DFT results

Cl-doped (11-24)[1-100] symmetric tilt GB in hcp Ru, solute swapped for a Ru atom 1.2 Å from the plane of the boundary, one per 0.65 nm² of boundary area by r2SCAN (remark: this method missed its lab check) -> energy change on moving the solute from a substitutional site in bulk Ru to the segregation site -1.89 eV